Computed values

Task: estimate the DFT-r2SCAN result for Zr2Nb4Fe7 (space group R-3m).
Answer: net magnetic moment 1.06 μB per atom

Task: estimate the r2SCAN+rVV10 result for TiRuS3 (space group P-1).
Answer: net magnetic moment 0.00 μB per atom

Task: estimate the DFT-r2SCAN result for Au2Al3Si5 (space group P3).
Answer: net magnetic moment 0.00 μB per atom

Task: estimate the r2SCAN+U result for Nb2VO5 (space group P1).
Answer: net magnetic moment 0.00 μB per atom

Task: estimate the r2SCAN+rVV10 result for BiIrO3 (space group R-3).
Answer: net magnetic moment 0.00 μB per atom

Task: estimate the DFT-r2SCAN result for Ni2WAl (space group P-1) (remark: the magnetic order is undecided).
Answer: net magnetic moment 0.04 μB per atom

Q: What does DFT-r2SCAN give for CoPd11Si6 (space group Amm2)?
A: The net magnetic moment is 0.00 μB per atom.

Task: estimate the DFT-r2SCAN result for CuAuCdO (space group Pc).
Answer: net magnetic moment 0.00 μB per atom

Q: What does r2SCAN+rVV10 give for MoCoPd3P5 (space group Pbca)?
A: The net magnetic moment is 0.00 μB per atom.

Task: estimate the r2SCAN+rVV10 result for La2MgSnTe6 (space group Pmm2).
Answer: net magnetic moment 0.00 μB per atom

Task: estimate the DFT-r2SCAN result for Sr2RuO5 (space group P4/mcc).
Answer: net magnetic moment 0.00 μB per atom

Q: What does DFT-r2SCAN give for BN2 (space group Pa-3)?
A: The net magnetic moment is 0.00 μB per atom.

Q: What does DFT-PBEsol give for Nb3V2N6 (space group P63/mcm)?
A: The net magnetic moment is 0.06 μB per atom.

Task: estimate the r2SCAN+rVV10 result for Sc3AsSe6 (space group Cm).
Answer: net magnetic moment 0.00 μB per atom

Task: estimate the DFT-r2SCAN result for CuHf2O5 (space group P212121).
Answer: net magnetic moment 0.00 μB per atom

Task: estimate the r2SCAN+rVV10 result for In2CrTe6 (space group C2/c).
Answer: net magnetic moment 0.00 μB per atom